DFT results

## Si2O3S (space group Ima2), start: r²SCAN
G0W0 from r2SCAN results
minimum direct gap from r²SCAN-based G₀W₀: 7.87 eV
minimum direct gap minus fundamental gap from G0W0 on top of r2SCAN: 0.04 eV

## Ba2Cu2ThTe5 (space group C2/m, No. 12), start: r²SCAN
G0W0 from r2SCAN results
minimum direct gap from r²SCAN-based G₀W₀: 0.92 eV
minimum direct gap minus fundamental gap from G0W0 on top of r2SCAN: 0.14 eV